[r²SCAN+SOC] C14H18Br2HgN2 (space group P-1): valence-band spin splitting = 0.00 meV, valence-band spin-splitting constant = 0.00 eV Å, conduction-band spin splitting = 0.00 meV, spin-splitting parameter α of the conduction band = 0.00 eV Å
[r2SCAN meta-GGA] Y2AsO (space group Pmmn): modulus of rigidity = 50.9 GPa, Young modulus = 129 GPa, Poisson's ratio σ = 0.27, crystallographic density Dx = 5.32 g cm⁻³, bulk modulus (K) = 89.9 GPa, universal elastic anisotropy index = 0.61
[r2SCAN meta-GGA] BaRh2GeAs (space group I4mm): principal EFG component Vzz at the Ba site = -9.81 ×10²¹ V/m², ηQ(Ba) = 0.00, Ba NQCC (absolute value) = 56.0 MHz, position of the highest-frequency peak in the barium NQR spectrum = 28.0 MHz, principal EFG component Vzz at the Rh site = 0.99 ×10²¹ V/m², ηQ(Rh) = 0.38
[r2SCAN meta-GGA] SrAgScSe3 (strontium silver scandium selenide) (space group C2/m): me*[010] = 0.41 mₑ, me* along c = 0.51 mₑ, effective mass of electrons normal to the (100) plane = 1.3 mₑ
[r2SCAN meta-GGA] LiCa7Ge3H3 (space group Pnma): Bader partial charge averaged over Li sites = 0.86 e, Bader partial charge averaged over Ca sites = 1.34 e, Bader partial charge averaged over Ge sites = -2.58 e, Bader partial charge averaged over H sites = -0.83 e
[r2SCAN meta-GGA] Ca5MnS6 (calcium manganese sulfide) (space group C2/m): ΔE to next VB (same spin) = 0.00 eV
[r2SCAN meta-GGA] La2AgZn3Sn4 intermetallic (space group P-4m2): minimum zinc–tin bond distance d_min = 2.56 Å, minimum silver–tin bond distance d_min = 2.77 Å, minimum lanthanum–tin bond distance d_min = 3.52 Å
[r²SCAN+rVV10] LiPaSe3 (lithium protactinium selenide) (space group C2/c): volume per atom = 27.2 Å³/atom